First-principles data

- melt-quenched amorphous InGaZnO$_{4}$ (quench rate 3 K/ps), H atom (of a hydroxyl; nearest O at 0.981 and 1.80 Å; its O has In at 2.08 Å (which has 6 O), In at 2.16 Å (5 O)) at interstitial H (charge -1; as a hydroxyl; nearest metals Ga at 2.4 Å, Ga at 2.4 Å, In at 2.6 Å, In at 2.7 Å and In at 2.9 Å): LAK on r²SCAN geometries (remark: such values missed their lab check, which had only other elements; a learned potential made the glass; metals trap two of the electrons, and in HSE06 such forms are almost never as stable as charge +1) quadrupole coupling C_Q of ²H 0.235 MHz, field-gradient asymmetry η 0.08
- SiOCH, modeled as methylated amorphous SiO$_{2}$ with 2.8 Si-CH$_{3}$ and 1.4 OH per nm², reaction O-H* + Ru(acac)3 → O-Ru(acac)2* + Hacac (Ru(acac)3 = tris(acetylacetonato)ruthenium) at a full inhibitor layer of bis(dimethylamino)dimethylsilane (bound by SiMe2(NMe2)2 + H* → SiC4H12N* + C2H7N; 0.7 per nm²), 1.45 nm² supercell, gas pressure 10 Pa: transition-state theory on r²SCAN+rVV10 (remark: not checked against measurements; crowded by its periodic images; one patch of a glass that a learned potential made; the slab may have a lower form; with estimated vibrations) log10 of the net rate per site in s⁻¹, ignoring competing reactions (150 °C) -23.3, log10 of the net rate per site in s⁻¹, ignoring competing reactions (250 °C) -19.8, log10 of the net rate per site in s⁻¹, ignoring competing reactions (350 °C) -17.4